- amorphous In2O3, In atom (bonded to 5 O at 2.03 to 2.34 Å), defect-free, quenched sample 5: LAK on r2SCAN geometries (remark: such values missed their lab check, which had only other elements; a learned potential made the glass) indium-115 quadrupolar coupling C_Q -257 MHz
- amorphous InGaO_x (In/Ga = 2/1), In atom (with a share of the trapped electrons; neighbours O at 2.06, 2.11 and 2.13 Å; nearest metal Ga at 2.64 Å; 5.34 Å from the defect) at interstitial H (charge -1; as a hydroxyl; nearest metals In at 2.5 Å, In at 2.7 Å, In at 2.7 Å, In at 2.7 Å and In at 2.8 Å): HSE06 on r2SCAN geometries (remark: such values missed their lab check, which had only other elements; a learned potential made the glass; metals trap two of the electrons, and in HSE06 such forms are almost never as stable as charge +1; includes a lasting rearrangement of the glass) indium-115 quadrupolar coupling C_Q 372 MHz, electric-field-gradient (EFG) asymmetry η 0.09
- amorphous In-Zn oxide (In:Zn = 5:1), In atom (bonded to 6 O at 2.10 to 2.44 Å), defect-free, quenched sample 4: LAK on r2SCAN geometries (remark: such values missed their lab check, which had only other elements; a learned potential made the glass) indium-115 quadrupolar coupling C_Q 187 MHz
- amorphous In-Ga oxide (In:Ga = 1:2), In atom (with a share of the trapped electrons; neighbours O at 2.05, 2.16, 2.40 and 2.50 Å; nearest metal In at 2.78 Å; 4.28 Å from the defect) at interstitial H (charge -1; as a hydroxyl; nearest metals Ga at 2.4 Å, Ga at 2.6 Å, In at 2.6 Å, Ga at 2.7 Å and In at 3.0 Å): HSE06 on r2SCAN geometries (remark: such values missed their lab check, which had only other elements; a learned potential made the glass; metals trap two of the electrons, and in HSE06 such forms are almost never as stable as charge +1) indium-115 quadrupolar coupling C_Q -502 MHz, electric-field-gradient (EFG) asymmetry η 0.41
- amorphous InGaZnO_x (In/Ga/Zn molar ratio 3/1/1), In atom (bonded to 6 O at 2.09 to 2.35 Å), defect-free, quenched sample 7: LAK on r2SCAN geometries (remark: such values missed their lab check, which had only other elements; a learned potential made the glass; the sign means little, as η is near 1) indium-115 quadrupolar coupling C_Q 122 MHz
- amorphous InGaZnO_x (In/Ga/Zn molar ratio 10/1/1), In atom (bonded to 4 O; to 5 O without the defect; 2.51 Å from the defect) at an O vacancy holding two H (charge +2; as one H on metal and a hydroxyl; the missing O was bonded to 3 In and 1 Ga; nearest metals Ga at 1.8 Å, In at 2.2 Å, In at 2.5 Å, In at 2.8 Å and In at 3.6 Å): DFT-r2SCAN (remark: such values missed their lab check, which had only other elements; a learned potential made the glass; includes a lasting rearrangement of the glass) indium-115 quadrupolar coupling C_Q 252 MHz, electric-field-gradient (EFG) asymmetry η 0.49
- amorphous InZnO_x (In/Zn = 2/1), In atom (bonded to 5 O; 3.75 Å from the defect) at interstitial H (charge -1; as a hydroxyl; nearest metals In at 2.4 Å, In at 2.7 Å, In at 2.7 Å, In at 3.3 Å and In at 3.4 Å): HSE06 on r2SCAN geometries (remark: such values missed their lab check, which had only other elements; a learned potential made the glass; it may ionize in a larger cell; metals trap two of the electrons, and in HSE06 such forms are almost never as stable as charge +1; the sign means little, as η is near 1) indium-115 quadrupolar coupling C_Q -240 MHz
- amorphous InGaZnO_x (In/Ga/Zn molar ratio 5/1/3), In atom (bonded to 6 O at 2.11 to 2.27 Å), defect-free, quenched sample 6: LAK on r2SCAN geometries (remark: such values missed their lab check, which had only other elements; a learned potential made the glass) indium-115 quadrupolar coupling C_Q -169 MHz
- amorphous InGaZnO_x (In/Ga/Zn molar ratio 4/2/3), In atom (bonded to 5 O; 3.19 Å from the defect) at an O vacancy holding one H (charge -1; as H on metal; the missing O was bonded to 1 In, 1 Ga and 2 Zn; nearest metals Ga at 1.7 Å, Zn at 1.9 Å, Zn at 1.9 Å, In at 2.6 Å and Ga at 3.2 Å): HSE06 on r2SCAN geometries (remark: such values missed their lab check, which had only other elements; a learned potential made the glass; metals trap two of the electrons, and in HSE06 such forms are almost never as stable as charge +1) indium-115 quadrupolar coupling C_Q 267 MHz
- amorphous InGaZnO_x (In/Ga/Zn molar ratio 1/2/1), In atom (bonded to 6 O at 2.08 to 2.49 Å), defect-free, quenched sample 7: r2SCAN with semicore states (remark: such values missed their lab check, which had only other elements; a learned potential made the glass; the sign means little, as η is near 1) indium-115 quadrupolar coupling C_Q 344 MHz
- amorphous InZnO_x (In/Zn = 1/1), In atom (bonded to 6 O; 3.76 Å from the defect) at an O vacancy (charge +2; the missing O was bonded to 2 In and 2 Zn; nearest metals Zn at 2.4 Å, In at 2.5 Å, Zn at 2.7 Å, In at 2.8 Å and Zn at 2.9 Å): DFT-r2SCAN (remark: such values missed their lab check, which had only other elements; a learned potential made the glass; the sign means little, as η is near 1) indium-115 quadrupolar coupling C_Q -182 MHz, electric-field-gradient (EFG) asymmetry η 0.95
- amorphous InGaZnO4 of low density (4.75 g/cm³), In atom (bonded to 5 O; 3.85 Å from the defect) at an O vacancy with one H 4.1 Å away (charge +1; as H on metal; the missing O was bonded to 2 Ga and 1 Zn; the metals nearest to the vacant site are Zn at 2.0 Å, Ga at 2.5 Å, Ga at 3.3 Å, In at 3.6 Å and In at 3.7 Å): LAK on r2SCAN geometries (remark: such values missed their lab check, which had only other elements; a learned potential made the glass; includes a lasting rearrangement of the glass) indium-115 quadrupolar coupling C_Q 205 MHz
- amorphous InGaZnO_x (In/Ga/Zn molar ratio 2/3/1), In atom (bonded to 6 O; 3.70 Å from the defect) at an O vacancy holding two H (charge +2; as one H on metal and a hydroxyl; the missing O was bonded to 1 In and 2 Ga; nearest metals Ga at 1.9 Å, In at 2.1 Å, Ga at 2.5 Å, In at 3.1 Å and Ga at 3.5 Å): HSE06 on r2SCAN geometries (remark: such values missed their lab check, which had only other elements; a learned potential made the glass) indium-115 quadrupolar coupling C_Q 253 MHz
- amorphous InZnO_x (In/Zn = 1/2), In atom (bonded to 4 O; to 6 O without the defect; 2.66 Å from the defect) at an O vacancy with two H 4.3 Å away (charge 0; as two H on metals; the missing O was bonded to 4 In; the metals nearest to the vacant site are In at 2.2 Å, In at 2.7 Å, In at 2.7 Å, In at 2.9 Å and Zn at 3.0 Å): HSE06 on r2SCAN geometries (remark: such values missed their lab check, which had only other elements; a learned potential made the glass; includes a lasting rearrangement of the glass) indium-115 quadrupolar coupling C_Q 235 MHz
- amorphous In-Ga oxide (In:Ga = 1:1), In atom (bonded to 5 O; to 6 O without the defect; 3.77 Å from the defect) at an O vacancy with one H 3.3 Å away (charge -1; as H on metal; the missing O was bonded to 1 In and 2 Ga; the metals nearest to the vacant site are In at 1.5 Å, Ga at 1.7 Å, Ga at 2.7 Å, Ga at 3.5 Å and In at 3.7 Å): LAK on r2SCAN geometries (remark: such values missed their lab check, which had only other elements; a learned potential made the glass; metals trap two of the electrons, and in HSE06 such forms are almost never as stable as charge +1; the sign means little, as η is near 1) indium-115 quadrupolar coupling C_Q -230 MHz
- amorphous In-Ga oxide (In:Ga = 3:1), In atom (bonded to 5 O; 2.94 Å from the defect) at an O vacancy holding two H (charge +2; as one H on metal and a hydroxyl; the missing O was bonded to 3 In and 1 Ga; nearest metals Ga at 2.0 Å, In at 2.1 Å, In at 2.2 Å, In at 2.4 Å and In at 3.6 Å): DFT-r2SCAN (remark: such values missed their lab check, which had only other elements; a learned potential made the glass) indium-115 quadrupolar coupling C_Q 232 MHz, electric-field-gradient (EFG) asymmetry η 0.78